Simulation summary

Compound, Space group, Functional, Formation energy [eV/atom]
CuBe2InTe4, I-4, DFT (r2SCAN), -0.40
Pd4AuBi2, C2/m, r2SCAN+rVV10, -0.22